[HSE06 ΔSCF on r²SCAN+rVV10 geometries] amorphous SiO2 with a surface Si-CH3 density of 4.1 nm⁻², C atom (in CH3; bonded to 3 H, and to Si of the surface) of reacted GaMe3 (split into C2H6Ga (on O) and CH3 (on Si)), coverage 0.69 per nm² (remark: not checked against measurements; one small patch, and a learned potential made the glass; other products may be lower): E_B(C 1s) − E_B(C 1s, C bonded to 3 H and Ga in gas-phase GaMe3) = -0.27 eV
[transition-state theory on HSE06-D3(BJ)//r²SCAN+rVV10] Ge(110), with one H on each top Ge atom, etch step (*Ge)(*GeH)2GeF + HF(g) → (*Ge)(*GeH)GeF2 + *GeH2 (HF breaking the Ge-Ge chain bond), 1.36 nm² cell (remark: r2SCAN+rVV10 missed its lab check on barriers): log₁₀[r(1 Torr, 25 °C)/s⁻¹] for reaction from the gas phase (r per free site) = -26.1, log₁₀[r(1 Torr, 250 °C)/s⁻¹] for reaction from the gas phase (r per free site) = -13.5, log₁₀[r(1 Torr, 600 °C)/s⁻¹] for reaction from the gas phase (r per free site) = -6.8, log10 of the elementary-step rate constant in s⁻¹ from the adsorbed state at T = 25 °C = -23.1, log10 of the elementary-step rate constant in s⁻¹ from the adsorbed state at T = 250 °C = -8.0, log10 of the elementary-step rate constant in s⁻¹ from the adsorbed state at T = 600 °C = 0.1
[HSE06 hybrid DFT] an N dangling bond (backed by two Si) near the interface of Si3N4 on Si(001), 3.1 Å into the amorphous Si3N4 from interface 1 (remark: one site in one model; shallow levels aren't counted): stable charge state throughout the Si band gap = -1 e
[r2SCAN meta-GGA] monoclinic HfO2 (P21/c), As_Hf defect, in its lowest form at each charge (remark: not checked against measurements): lowest eigenvalue of the elastic dipole tensor in charge state -1, with the Fermi level at the VBM (positive for lattice expansion) = 3.7 eV, P_2 (principal elastic dipole components ordered P_1 ≤ P_2 ≤ P_3, positive = expansive), q = -1, E_F = E_VBM = 7.7 eV, P_1 in the -1 charge state for E_F = E_v (elastic dipole principal values ordered P_1 ≥ P_2 ≥ P_3, positive for dilatation of the crystal) = 12.1 eV
[HSE06 on r²SCAN geometries] amorphous In-Ga-Zn oxide (In:Ga:Zn = 3:2:1), O atom (bonded to 2 In, 1 Ga and 1 Zn; to 2 In and 1 Ga without the defect; 3.16 Å from the defect) at an O vacancy (charge 0; the missing O was bonded to 2 In, 1 Ga and 1 Zn; nearest metals Zn at 1.7 Å, Ga at 1.7 Å, In at 2.6 Å, In at 3.0 Å and In at 3.7 Å) (remark: such values missed their lab check; a learned potential made the glass): ¹⁷O quadrupolar coupling constant C_Q = 4.46 MHz
[HSE06 hybrid DFT] diamond cubic Si (Fd-3m), Au_Si defect, in its lowest form at each charge (remark: the spin is unsure; it may have changed its form): defect level E(+1/0) − E_v in the most stable orientation, uniaxially stressed along [110] to -1% strain = 0.226 eV
[r2SCAN meta-GGA] low-density amorphous structure of InGaZnO4 at 4.75 grams per cubic centimetre, O atom (bonded to 1 In, 1 Ga and 1 Zn; 3.37 Å from the defect) at interstitial H (charge +1; as a hydroxyl; nearest metals Ga at 2.4 Å, In at 2.6 Å, Zn at 2.8 Å, Ga at 3.2 Å and Zn at 3.3 Å) (remark: such values missed their lab check; a learned potential made the glass): ¹⁷O quadrupolar coupling constant C_Q = 3.70 MHz, η_Q = 0.74
[HSE06 on r²SCAN+rVV10 geometries] polar orthorhombic (Pca21) HfO2 with Gd on 6.25% of the cation sites and Ta on 6.25% of the cation sites, stress-free, one quasi-random Hf28Gd2Ta2O64 cell, uniform polarization reversal through the tetragonal structure (remark: not checked against measurements): ferroelectric switching barrier = 61.2 meV per formula unit